Calculated properties

[SG4] MgZn3S2Se2 (space group C2) (remark: doubtful: it includes the strain energy of another functional's geometry): excess enthalpy over a mechanical mixture of I-42d Mg2SSe and I-42d Zn2SSe = 8.637 meV atom⁻¹